Calculated properties

compound, symmetry, method, remark, result
Sc2Co3RhSn2, "Fmmm, #69", DFT (PBEsol), -, formation energy referenced to the P4/mmm phases of ScCo2Sn and ScRh2Sn 16.93 meV atom⁻¹; Voigt-Reuss-Hill Poisson ratio ν_VRH 0.328; polycrystalline longitudinal sound velocity 5.241 km s⁻¹; transverse acoustic velocity v_T in polycrystalline form 2.652 km s⁻¹; Debye characteristic temperature from elastic data 359.3 K
ScCoRhSn, "Pmmm, #47", RPA@PBEsol, doubtful: it includes the strain energy of another functional's geometry, formation energy referenced to the P4/mmm phases of ScCo2Sn and ScRh2Sn 14.72 meV atom⁻¹